- monoclinic RuReO4 (P2_1): DFT-PBEsol crystal density 9.25 g/cm^3, electronic density of states at the Fermi level N(E_F) 0.42 per eV per atom
- stibnite (Sb2S3) (Pnma): DFT-PBE crystal density 4.24 g/cm^3, formation energy ΔE_cp relative to the most competing phases -60 meV atom⁻¹, cohesive energy E_c 3.18 eV per atom [measured: density 4.61 g/cm³ (orthorhombic, single crystal, 293 K), cohesive energy 3.12 eV per atom (heats of formation)]
- tetragonal indium monoarsenide (I-4m2): DFT-PBE crystal density 6.73 g/cm^3, cohesive energy E_c 2.61 eV per atom, electronic density of states at the Fermi level N(E_F) 0.42 per eV per atom [measured: InAs (F-43m): density 5.68 g/cm³ (300 K); InAs (zincblende, F-43m): cohesive energy 3.12 eV per atom]
- Ni6SiAs2 (P-62m): DFT-PBE crystal density 8.04 g/cm^3, cohesive energy E_c 4.69 eV per atom, electronic density of states at the Fermi level N(E_F) 0.64 per eV per atom